We ran r2SCAN+rVV10 on Cs2CuVSe4 (Fddd) and found that its magnetic moment per atom is 0.00 μ_B/atom.
When BaGe4O9 (P321) is calculated with r²SCAN, the magnetic moment per atom is 0.00 μ_B/atom.
We ran r²SCAN on Bi2Y2O7 (C222_1) and found that its magnetic moment per atom is 0.00 μ_B/atom.
When Bi4SrBa2Li4 (Immm) is calculated with r2SCAN+rVV10, the magnetic moment per atom is 0.00 μ_B/atom.
When beta-Li3TaO4 (C2/c) is calculated with r²SCAN, the magnetic moment per atom is 0.00 μ_B/atom.
We ran r²SCAN on La2YGa (P4/mmm) and found that its magnetic moment per atom is 0.00 μ_B/atom.
When CdAlSbS (R3m) is calculated with r2SCAN+rVV10, the magnetic moment per atom is 0.00 μ_B/atom.
When Fe6Ta6Ti (R-3m) is calculated with r²SCAN, the magnetic moment per atom is 0.00 μ_B/atom.
When W4Cu2O11Te2 (I4/mmm) is calculated with r²SCAN, the magnetic moment per atom is 0.00 μ_B/atom.
We ran r2SCAN+rVV10 on ZnAl2Se4 (I-4) and found that its magnetic moment per atom is 0.00 μ_B/atom.
When Ti3Bi4O12 (I-43d) is calculated with r²SCAN, the magnetic moment per atom is 0.00 μ_B/atom.
We ran r²SCAN on AuPd2Y7 (Cmc2_1) and found that its magnetic moment per atom is 0.29 μ_B/atom.
When InNb5 (P4/mmm) is calculated with r²SCAN, the magnetic moment per atom is 0.00 μ_B/atom.
When AlAgP2S6 (P-31c) is calculated with r2SCAN+rVV10, the magnetic moment per atom is 0.00 μ_B/atom.
We ran r2SCAN+U on Ni2Al2O9As2 (P-1) and found that its magnetic moment per atom is 0.00 μ_B/atom.
We ran r2SCAN+rVV10 on CoZnP2S6 (P2_1) and found that its magnetic moment per atom is 0.00 μ_B/atom.
We ran r2SCAN+U on orthorhombic MoCaO3 and found that its magnetic moment per atom is 0.00 μ_B/atom.
We ran r²SCAN on NaH2PO4 (P2_1/c) and found that its magnetic moment per atom is 0.00 μ_B/atom.
We ran r²SCAN on cubic perovskite PaKO3 and found that its magnetic moment per atom is 0.00 μ_B/atom.
When scheelite ZrGeO4 is calculated with HSE06, the magnetic moment per atom is 0.00 μ_B/atom.
When HoTaO4 (C2/c) is calculated with HSE06 (remark: 4f moments left out), the magnetic moment per atom is 0.00 μ_B/atom.
We ran r2SCAN+rVV10 on Al4SiC4 (P6_3mc) and found that its magnetic moment per atom is 0.00 μ_B/atom.
When Ge3Ir2Te3 (R-3) is calculated with r2SCAN+rVV10, the magnetic moment per atom is 0.00 μ_B/atom.
We ran HSE06+D3 on SiSe2 (P42/nmc) and found that its magnetic moment per atom is 0.00 μ_B/atom.